First-principles data

Pt$_{3}$AgCu$_{2}$Al$_{2}$ [Pmmm] was studied in r²SCAN, where its θ$_{D}$ from the mean sound velocity equals 334.9 K. TiNi$_{2}$Ga [P4/mmm] was studied in BEEF-vdW, where its θ$_{D}$ from the mean sound velocity equals 364.0 K. Within GGA-PBEsol, CsSrP [P4/nmm] is found to have a θ$_{D}$ from the mean sound velocity of 153.6 K. Within GGA-PBEsol, Hf$_{3}$PO [Cmcm] is found to have a θ$_{D}$ from the mean sound velocity of 349.1 K. CuInSiTe$_{4}$ [I$\bar{4}$] was studied in r²SCAN, where its θ$_{D}$ from the mean sound velocity equals 189.3 K. Within GGA-PBEsol, In$_{4}$Al$_{3}$P$_{6}$Sb [R3m] (lattice fixed to that of In$_{4}$Ga$_{3}$P$_{6}$Sb) is found to have a θ$_{D}$ from the mean sound velocity of 331.6 K. Within r²SCAN, BiTaO$_{4}$ [Cmc2$_{1}$] is found to have a θ$_{D}$ from the mean sound velocity of 304.6 K. Within GGA-PBEsol, CSi$_{7}$ [P$\bar{4}$m2] is found to have a θ$_{D}$ from the mean sound velocity of 655.1 K. Cu$_{4}$InSn$_{2}$Sb [Pmm2] was studied in GGA-PBEsol, where its θ$_{D}$ from the mean sound velocity equals 252.4 K. TaCu$_{3}$Al [Cmcm] was studied in r²SCAN, where its θ$_{D}$ from the mean sound velocity equals 347.1 K. Li$_{6}$MoO$_{6}$ [R$\bar{3}$] was studied in r²SCAN, where its θ$_{D}$ from the mean sound velocity equals 601.3 K. LiCdBN$_{2}$ [I$\bar{4}$m2] was studied in r²SCAN, where its θ$_{D}$ from the mean sound velocity equals 317.0 K.